Computed values

Crystal & Symmetry & Case & Method & Calculated E$_{g}$^dir [eV] \\
\hline
LuTaO$_{4}$ (lutetium tantalate) & P2/c & (001) plane strained biaxially by -3% & PBE & 4.364 \\